Computed values

According to r2SCAN+rVV10, the (221) face of Ho3GaS6 (space group Cmc21) has a surface energy per unit area of 0.76 J/m2.

According to r2SCAN, the (100) face of ε-Ag2V4O11 has a surface energy per unit area of 0.30 J/m2.

According to r2SCAN, the (131) face of LiSrMgSiN3 (space group C2/m) has a surface energy per unit area of 1.29 J/m2.

At the r2SCAN level, the (10-10) surface of TiVGaN (space group P-3m1) shows a surface energy per unit area of 1.68 J/m2.

According to r2SCAN+rVV10, the (101) face of NaZn2GaTe4 (space group I-42m) has a surface energy per unit area of 0.36 J/m2.

At the r2SCAN level, the (31-1) face of TlBa2NbO6 (space group C2/m) shows a surface energy per unit area of 1.01 J/m2.

At the r2SCAN+rVV10 level, the (011) surface of V5GaC2 (space group Immm) shows a surface energy per unit area of 2.90 J/m2.

According to r2SCAN+D4, the (01-12) face of Y2Cu2Se (space group R-3m) has a surface energy per unit area of 1.19 J/m2.

At the r2SCAN level, the (111) surface of Er2V2O7 (space group Fd-3m) shows a surface energy per unit area of 0.98 J/m2.

At the r2SCAN+rVV10 level, the (100) face of Bi2TiO5 (space group Cmc21) shows a surface energy per unit area of 0.89 J/m2.

At the r2SCAN+rVV10 level, the (201) face of La5N4Cl (space group C2/m) shows a surface energy per unit area of 0.88 J/m2.

According to r2SCAN, the (100) face of Zn2TiON2 (space group Cmc21) has a surface energy per unit area of 1.23 J/m2.